Computed values

Sr2MgCu2 (Immm) was studied in r2SCAN, where its volume equals 26.5 Å³/atom.

Within HSE06, BaMnP2O7 (P-1) is found to have a calculated least direct gap of 5.61 eV.

Nb3SeI6Br (P3m1) was studied in r²SCAN+rVV10, where its calculated least direct gap with spin-orbit coupling equals 0.57 eV.

Within r2SCAN, intermetallic Mg2Ag7In2 (Imm2) is found to have a mean Bader charge (Mg) of 1.57 e, a mean Bader charge (Ag) of -0.46 e and a mean Bader charge (In) of 0.05 e.

AgIn(SO4)2 (C2/m) was studied in r²SCAN shifted to the HSE06 gap, where its refractive index at long wavelengths equals 1.66, its electronic permittivity equals 2.76, its refractive index at 589 nm equals 1.68, its birefringence at long wavelengths equals 0.034, its birefringence at 589 nm equals 0.037 and its Abbe number equals 61.

PbZrO3 (lead zirconium oxide) (P21/c) was studied in r2SCAN, where its electron density of states mass equals 2.3 m_e, its effective density of conduction states at 300 K equals 8.7e+19 per cm³, its distance to the next conduction band equals 0.14 eV, its hole mass equals 3.1 m_e, its hole density of states mass equals 7.6 m_e and its effective density of valence states at 300 K equals 5.3e+20 per cm³.

Within r²SCAN+U, K3Zn2NiF9 (potassium zinc nickel fluoride) (P-3m1) is found to have a volume of 13.1 Å³/atom.

Within HSE06, Ba2P (barium phosphide) (Pnnm) is found to have a calculated band gap of 0.00 eV.

Within r²SCAN+rVV10, C12H17ClN2OS (P-1) is found to have a volume of 9.2 Å³/atom.

CaNi4Si2 (calcium nickel silicide) (P42/mnm) was studied in r2SCAN, where its shear modulus equals 74.5 GPa, its Young's modulus equals 192 GPa, its Poisson ratio equals 0.29, its density equals 5.95 g/cm³, its hydrostatic bulk modulus equals 151 GPa and its universal anisotropy index equals 0.74.

C7H10N2O2 (P-1) was studied in r²SCAN+rVV10 shifted to the HSE06 gap, where its refractive index at 589 nm (at 26° from b) equals 1.50, its refractive index at 589 nm (nearly perpendicular to the bc plane) equals 1.81 and its refractive index at 589 nm (at 19° from c) equals 1.90.

KEu(SO4)2·H2O (P21/c) was studied in r2SCAN, where its field gradient Vzz (K) equals 1.00 ×10²¹ V/m², its field gradient's asymmetry (K) equals 0.92, its quadrupole coupling size (K) equals 1.45 MHz and its highest NQR line (K) equals 0.822 MHz.

intermetallic Ta2Ni3Pt2 (C2/m) was studied in r2SCAN, where its electrons per atom (filled shells, Ta 5d) equals 4.0, its band centre from the Fermi level (filled shells, Ta 5d) equals -3.50 eV, its electrons per atom (filled shells, Ni 3d) equals 8.8, its band centre from the Fermi level (filled shells, Ni 3d) equals -2.26 eV, its electrons per atom (filled shells, Pt 5d) equals 8.9 and its band centre from the Fermi level (filled shells, Pt 5d) equals -4.29 eV.

Within r2SCAN, Ca2Cu2US5 (calcium copper uranium sulfide) (C2/m) is found to have a field gradient Vzz (Ca) of 2.15 ×10²¹ V/m², a field gradient's asymmetry (Ca) of 0.75, a quadrupole coupling size (Ca) of 2.12 MHz, a highest NQR line (Ca) of 0.428 MHz, a field gradient Vzz (Cu) of 2.14 ×10²¹ V/m² and a field gradient's asymmetry (Cu) of 0.22.

Li2ScSbO (P4/mmm) was studied in r2SCAN, where its field gradient Vzz (O) equals -0.82 ×10²¹ V/m², its field gradient's asymmetry (O) equals 0.00, its quadrupole coupling size (O) equals 0.508 MHz and its highest NQR line (O) equals 0.152 MHz.

SrCaNi2As2 (P-3m1) was studied in r2SCAN, where its reflectance (450 nm) equals 34 %, its reflectance (550 nm) equals 40 %, its reflectance (633 nm) equals 48 % and its reflectance (650 nm) equals 51 %.